Simulation summary

compound & symmetry & method & result \\
\hline
Ta$_{3}$Cu$_{6}$La$_{3}$Ba$_{6}$O$_{25}$(001) surface & Pmm2, no. 25 & r2SCAN meta-GGA & surface formation energy 1.01 J m-2 \\
GaInNa$_{2}$Ge$_{4}$N$_{8}$ & P1, no. 1 & G0W0@r²SCAN & computed G0W0 band gap 3.10 eV \\